At the transition-state theory on optB88-vdW//r2SCAN+rVV10 level, the reaction Hf(OiPr)4 → Hf(OiPr)3* + OiPr* (Hf(OiPr)4 = tetraisopropoxohafnium) on amorphous HfO2 surface bearing 6.7 OH groups per nm² (supercell area 2.39 nm², p_gas = 10 Pa) (remark: r2SCAN+rVV10 missed its lab check on sticking probabilities; one patch of a glass that a learned potential made; other bonds change too; the product can fall back, so it assumes a further step that takes 1 s; the saddle may be that of another motion; with estimated vibrations) shows a lg(r_net / s⁻¹) per site, competing pathways excluded, T = 150 °C of -7.3, a lg(r_net / s⁻¹) per site, competing pathways excluded, T = 250 °C of -6.0, a lg(r_net / s⁻¹) per site, competing pathways excluded, T = 350 °C of -5.1 and a lg(r_net / s⁻¹) per site, competing pathways excluded, T = 450 °C of -4.5.

At the r2SCAN+rVV10 level, a full inhibitor layer of butanethiol (bound by BuSH → C4H9S* + ½ H2) on pristine Ru(10-10) (0.92 nm² surface unit cell, packing density 6.5 molecules/nm²) (remark: its electronic state is in doubt) shows a work function Φ of 2.73 eV.

According to transition-state theory on HSE06-D3(BJ)//r2SCAN+rVV10, H2 adsorbed on wurtzite CoO(0001) with 5.7 bridging OH per nm² (a model of cobalt's native oxide), carrying the product of Ru(EtCp)2 → C14H17Ru* + H* (by C-H scission, and then H2O leaves to the gas, taking the surface's OH with it) (supercell area 1.40 nm², p_gas = 10 Pa) (remark: not checked against measurements; the precursor's own reaction is doubtful) has a log10 of the equilibrium fractional coverage by the intact molecule at 250 °C, ignoring reactions of -7.2.

According to HSE06-D3(BJ)//r2SCAN+rVV10, the reaction Hf(OtBu)4 → Hf(OtBu)3* + OtBu* (Hf(OtBu)4 = tetrakis(tert-butoxo)hafnium) on bare a-Al2O3 (slab cell with a surface area of 1.11 nm²) (remark: not checked against measurements; one patch of a glass that a learned potential made) has an adsorbed-product state energy with respect to the isolated reactants of -4.97 eV.

According to transition-state theory on r2SCAN+rVV10, the reaction ZrCp(NMe2)3 → C11H22N3Zr* + H* (by C-H scission; ZrCp(NMe2)3 = (cyclopentadienyl)tris(dimethylamido)zirconium) at a full inhibitor layer of butanethiol (bound by BuSH → C4H9S* + ½ H2; 6.1 per nm²), less one molecule per cell, on pristine W(110) (supercell area 1.48 nm², p_gas = 10 Pa) (remark: not checked against measurements; from a constrained structure, not a true saddle; the reference layer relaxed to a lower form; with estimated vibrations) has an Arrhenius activation energy for reaction from the adsorbed state (250 °C) of 4.71 eV, a log10 of the attempt frequency for reaction from the adsorbed state in s⁻¹ at 250 °C of 8.0, a log10[k(250 °C)/s⁻¹] for the adsorbed precursor state reacting of -37.4 and a log10 of the reactive sticking probability at 250 °C of -51.4.

At the rev-vdW-DF2//r2SCAN+rVV10 level, the reaction C4H9S* + H2O → BuSH + OH* at a full inhibitor layer of butanethiol (bound by BuSH → C4H9S* + H*; 5.1 per nm²) on bare C54-TiSi2(001) (1.57 nm² cell) (remark: r2SCAN+rVV10 missed its lab check on layers' densities and losses; a higher saddle may lie on the way; the slab has a lower form) shows a reaction barrier from the adsorbed state of 0.40 eV and a transition-state energy relative to the separated reactants of 0.23 eV.

At the transition-state theory on HSE06-D3(BJ)//r2SCAN+rVV10 level, the reaction Mo(cht)(CO)3 → C10H7MoO3* + H* (by C-H scission; Mo(cht)(CO)3 = tricarbonyl(cycloheptatriene)molybdenum) on amorphous WO3 with 4.1 OH per nm² (a model of tungsten's native oxide) (1.46 nm² cell, gas at 10 Pa) (remark: r2SCAN+rVV10 missed its lab check on sticking probabilities; a higher saddle may lie on the way; an unconfirmed saddle; an upper limit; one patch of a glass that a learned potential made; with estimated vibrations) shows a log10[k(250 °C)/s⁻¹] for the adsorbed precursor state reacting of -5.7.

According to transition-state theory on optB88-vdW//r2SCAN+rVV10, tricarbonyl(trimethylenemethane)ruthenium adsorbed on a full inhibitor layer of (dimethylamino)dimethyl(octyl)silane (bound by SiMe2(nOct)(NMe2) → SiC12H28N* + ½ H2; 1.1 per nm²), less one molecule per cell, on bare TiN(100) (1.78 nm² cell, gas at 10 Pa) (remark: not checked against measurements; its electronic state is in doubt; with estimated vibrations) has a log10 of the equilibrium fractional coverage by the intact molecule at 250 °C, ignoring reactions of -0.9.

At the optB88-vdW//r2SCAN+rVV10 level, MoO2Cl2 adsorbed on a full inhibitor layer of benzoic acid (bound by PhCOOH + OH* → C7H5O2* + H2O; 3.4 per nm²), less one molecule per cell, on amorphous SiO2 surface bearing 4.1 OH groups per nm² (slab cell with a surface area of 1.45 nm²) (remark: not checked against measurements; one patch of a glass that a learned potential made; the slab has a lower form) shows a molecular adsorption energy, E(surface + molecule) − E(surface) − E(molecule) of -1.06 eV.

At the transition-state theory on r2SCAN+rVV10 level, MoF6 adsorbed on pristine (110) surface of NiAl (slab cell with a surface area of 0.92 nm²) (remark: not checked against measurements; the adsorbed molecule has a nearly broken bond) shows a k_B T² d ln k_des/dT for molecular desorption at 250 °C of 3.15 eV, a log₁₀ of the Arrhenius prefactor for desorption of the intact molecule, in s⁻¹, at 250 °C of 17.1, a log10 of the molecular desorption rate constant in s⁻¹ at 150 °C of -20.5, a log10 of the molecular desorption rate constant in s⁻¹ at 250 °C of -13.3, a log10 of the molecular desorption rate constant in s⁻¹ at 350 °C of -8.4 and a log10 of the molecular desorption rate constant in s⁻¹ at 450 °C of -4.9.

At the rev-vdW-DF2//r2SCAN+rVV10 level, the reaction [C4H7O]* + MoF6 → F* + [C4H7O]MoF5* at a full inhibitor layer of butanal (bound by butanal → C4H7O* + ½ H2; 5.9 per nm²) on pristine Mo(110) (slab cell with a surface area of 1.54 nm²) (remark: not checked against measurements; other bonds change too; the top may be a constrained point on the way into the layer) shows a transition-state energy relative to the separated reactants of 0.50 eV.

According to optB88-vdW//r2SCAN+rVV10, the reaction Ru(C6H6)(chd·H)* + H2 → RuH(C6H6)* + chd·H2 on Si(100)-(2×1), with one H on each dimer atom, carrying the product of Si-H* + Ru(C6H6)(chd) → Si-Ru(C6H6)(chd·H)* (1.18 nm² cell) (remark: not checked against measurements) has a ΔE_rxn (separated reactants → separated products) of -0.33 eV.

According to transition-state theory on r2SCAN+rVV10, the reaction O-H* + MoO2(acac)2 → O-MoO(OH)(acac)2* (MoO2(acac)2 = bis(acetylacetonato)dioxomolybdenum) on Cu2O(100) with 5.6 bridging OH/nm² (model of native copper oxide) (supercell area 1.43 nm², p_gas = 10 Pa) (remark: this method missed its lab check on sticking probabilities; a higher saddle may lie on the way; an unconfirmed saddle; crowded by its periodic images; from a constrained structure, not a true saddle; the product can fall back, so it assumes a further step that takes 1 s; with estimated vibrations) has a lg(r_net / s⁻¹) per site, competing pathways excluded, T = 150 °C of -1.8, a lg(r_net / s⁻¹) per site, competing pathways excluded, T = 250 °C of -2.5, a lg(r_net / s⁻¹) per site, competing pathways excluded, T = 350 °C of -4.7 and a lg(r_net / s⁻¹) per site, competing pathways excluded, T = 450 °C of -6.4.

According to r2SCAN+rVV10, the reaction Si(NCO)4 → Si(NCO)3* + NCO* at a full inhibitor layer of aniline (bound by aniline → C6H6N* + ½ H2; 5.4 per nm²), less one molecule per cell, on pristine Cu(111) (slab cell with a surface area of 1.48 nm²) (remark: not checked against measurements; a surface atom is drawn up, over an unknown barrier) has an adsorbed-product state energy with respect to the isolated reactants of 1.65 eV.

At the transition-state theory on r2SCAN+rVV10 level, tetrakis(dimethylamido)hafnium adsorbed on a full inhibitor layer of butanethiol (bound by BuSH + OH* → C4H9S* + H2O; 5.8 per nm²), less one molecule per cell, on hydroxylated hexagonal La2O3(0001), with 10.0 OH per nm² (1.20 nm² cell, gas at 10 Pa) (remark: not checked against measurements; the slab has a lower form; the surface has many forms, and lower ones may exist; with estimated vibrations) shows a log10 of the equilibrium fractional coverage by the intact molecule at 250 °C, ignoring reactions of -9.0.

According to transition-state theory on optB88-vdW//r2SCAN+rVV10, tricarbonyl(2,3-dimethylbutadiene)ruthenium adsorbed on bare W-terminated (0001) surface of WC (supercell area 0.88 nm², p_gas = 10 Pa) (remark: not checked against measurements) has a log10 of the equilibrium fractional coverage by the intact molecule at 250 °C, ignoring reactions of 0.0.

According to transition-state theory on optB88-vdW//r2SCAN+rVV10, the reaction Hf(NMe2)4 → Hf(NMe2)3* + NMe2* (Hf(NMe2)4 = tetrakis(dimethylamido)hafnium) at a full inhibitor layer of (dimethylamino)trimethylsilane (bound by SiMe3(NMe2) → SiC5H14N* + ½ H2; 1.9 per nm²) on bare cubic-phase TaN(100) with a distortion (supercell area 1.54 nm², p_gas = 10 Pa) (remark: not checked against measurements; from a constrained structure, not a true saddle; its electronic state is in doubt; the ideal slab's distortion is peculiar to this cell; the product can fall back, so it assumes a further step that takes 1 s; the top is only an upper limit; the top may be a constrained point on the way into the layer; the top of the way in, as none of the reaction's own was located; with estimated vibrations) has a lg(r_net / s⁻¹) per site, competing pathways excluded, T = 150 °C of -14.3, a lg(r_net / s⁻¹) per site, competing pathways excluded, T = 250 °C of -15.8 and a lg(r_net / s⁻¹) per site, competing pathways excluded, T = 350 °C of -16.8.

At the ωB97M-V//r2SCAN+rVV10 level, H2 adsorbed on hydroxylated monoclinic ZrO2(-111), with 4.5 bridging OH per nm², carrying the product of Ru(acac)2(CO)2 → Ru(acac)(CO)2* + acac* (slab cell with a surface area of 1.33 nm²) (remark: not checked against measurements; the precursor's own reaction is doubtful) shows a molecular adsorption energy, E(surface + molecule) − E(surface) − E(molecule) of -0.11 eV.

According to ωB97M-V//r2SCAN+rVV10, the reaction [C2H3O2]* + MoO2Cl2 → Cl* + [C2H3O2]MoO2Cl* at a full inhibitor layer of acetic acid (bound by AcOH + OH* → C2H3O2* + H2O; 4.1 per nm²), less one molecule per cell, on amorphous MoO3 slab with a surface OH density of 4.1 per nm², modeling the native oxide on molybdenum (slab cell with a surface area of 1.46 nm²) (remark: not checked against measurements; a structure isn't fully relaxed; one patch of a glass that a learned potential made; the reference layer relaxed to a lower form) has an adsorbed-product state energy with respect to the isolated reactants of -0.85 eV.

According to transition-state theory on optB88-vdW//r2SCAN+rVV10 (no better than guessing on published processes), the initial uptake of tricarbonyl(trimethylenemethane)ruthenium with no inhibitor on bare Ru(0001) versus 4H-SiC(0001), with one H on each top Si atom (under 10 Pa of precursor) (remark: r2SCAN+rVV10 missed its lab check on sticking probabilities; first steps on ideal surfaces, not a film's selectivity; this approach missed its lab check on selectivity; uptake on Ru(0001) may be too high) has a log10 of the adsorption rate ratio Ru(0001)/H-terminated SiC at 150 °C of 19.6, a log10 of the adsorption rate ratio Ru(0001)/H-terminated SiC at 250 °C of 16.4 and a log10 of the adsorption rate ratio Ru(0001)/H-terminated SiC at 350 °C of 14.2.

According to transition-state theory on optB88-vdW//r2SCAN+rVV10, MoOCl4 adsorbed on Ge(100)-(2×1), with one H on each dimer atom (1.28 nm² cell) (remark: not checked against measurements; an electron probably moves on adsorption) has a k_B T² d ln k_des/dT for molecular desorption at 250 °C of 1.02 eV, a log10 of the molecular desorption rate constant in s⁻¹ at 150 °C of 4.0, a log10 of the molecular desorption rate constant in s⁻¹ at 250 °C of 6.4, a log10 of the molecular desorption rate constant in s⁻¹ at 350 °C of 8.0 and a log10 of the molecular desorption rate constant in s⁻¹ at 450 °C of 9.1.

According to r2SCAN+rVV10, H2 adsorbed on a full inhibitor layer of 3-hexyne (bound by hexyne → C6H9* + ½ H2; 3.0 per nm²) on pristine Pt(111) (slab cell with a surface area of 1.67 nm²) has an adsorption-induced change in cell dipole moment, positive with the positive end outward of -0.01 e Å, an adsorption-induced work function change of 0.00 eV, a ΔE_ZPE of adsorption of 0.04 eV and a ΔS_ads^harm at 250 °C, 1 bar of -61 J/(mol K).